First-principles data

Compound  Space group  Case  Method  Remark  Result
the aqueous cleavage of the Si-N bond of SiF3-NHSiH3 (a cluster model of silicon nitride) by OH⁻  -  4 further explicit waters, etchant at 1 mol/L, associative path  PBE0-D3(BJ)/SMD//B3LYP-D4  this method missed its lab check; in ωB97M-V/SMD it lies below a neighboring minimum, so is no barrier from that side  Gibbs free energy of TS3 (H transfer) relative to the separated reactants at 25 °C -26.1 kJ/mol; fourth transition-state free energy with respect to infinitely separated reactants (silicon–nitrogen bond cleavage, 25 °C) -33.7 kJ/mol
anatase TiO2  I41/amd  Zn on Ti's site, net spin 1 μB at charge -1 and 0 μB at charge -2  HISS  one charge is never the lowest (negative U); such values missed their lab check  PL FWHM (0 K, electron capture, initial charge -1) 0.65 eV